First-principles data

[HSE06] Au2 La1 Ti1 Zn1 (space group I-4m2): density of states within about 0.2 eV of the Fermi level = 0.672 states/eV per atom